DFT results

Within ωB97X-D3(BJ), the association complex formed by Al(C2H5)(CH3)Cl and Zn(C2H5)2 in the gas phase before they exchange ligands to yield Al(C2H5)2Cl and Zn(C2H5)(CH3) (singlet state) is found to have an Al-C internuclear distance for the bond broken in going from reactants to products of 1.95 angstrom, an aluminum-carbon bond order from Mayer analysis for the bond that the reaction breaks of 1.15, a Zn-C internuclear distance for the bond broken in going from reactants to products of 2.17 angstrom, a zinc-carbon bond order from Mayer analysis for the bond that the reaction breaks of 0.48, an Al-C bond distance (bond that forms during the reaction) of 2.12 angstrom and an Al-C Mayer bond order (bond formed by the reaction) of 0.59.

Within ωB97X-D3(BJ), the gas-phase ligand-exchange reaction AlH(CH3)2 + SiH(CH3)3 → AlH2(CH3) + Si(CH3)4 is found to have a reacting Al-C bond length in reactant 1 of 1.95 angstrom, an Al–C Mayer bond order in the first reactant (reacting bond) of 1.06, a Hirshfeld atomic charge on aluminum in reactant 1 of 0.55 e, a Si–H interatomic distance for the bond undergoing reaction in the second reactant of 1.49 angstrom, a Mayer bond index for the Si-H bond that reacts in the second reactant of 0.94 and a Hirshfeld charge at the Si center of the second reactant of 0.36 e.